Simulation summary

We ran HSE06 on Ag6NiCo in Cmmm, no. 65 (remark: doubtful: it includes the strain energy of another functional's geometry) and found that its heat of formation is 0.2 eV per atom.